- (100) Ga2CoHf surface (I4mm), non-spin-polarized: r2SCAN E_surf 1.90 J/m^2
- (111) antifluorite dilithium telluride surface: r2SCAN E_surf 0.26 J/m^2
- (10-13) Hf2YN3 surface (P-3m1): r2SCAN E_surf 1.78 J/m^2
- K2TeI6 (potassium hexaiodotellurate(IV)) (P2_1/c), (011) surface plane: r²SCAN+rVV10 E_surf 0.16 J/m^2